Computed values

We ran LDA on ordered Sn₀.₁₂₅Si₀.₃₇₅Ge₀.₅ (space group Amm2) and found that its lowest ω_opt(Γ) (< 0 if imaginary) is 49.43 cm^-1. When SiGe (space group R3m) (+1% biaxial strain in the (0001) plane) is calculated with PET-MAD-S 1.6 (machine-learned potential), the lowest ω_opt(Γ) (< 0 if imaginary) is 100.4 cm^-1. We ran PBEsol on ordered Sn₀.₅Si₀.₅O₂ (space group Cmmm) (-0.8% uniaxial strain along [100]) and found that its lowest ω_opt(Γ) (< 0 if imaginary) is 130.5 cm^-1 and its ⟨ε∞⟩ is 4.064. We ran SevenNet-0+D3(BJ) (machine-learned potential) on antiperovskite Ti₃InN (+0.75% uniaxial strain along [110]) and found that its lowest ω_opt(Γ) (< 0 if imaginary) is 151.1 cm^-1.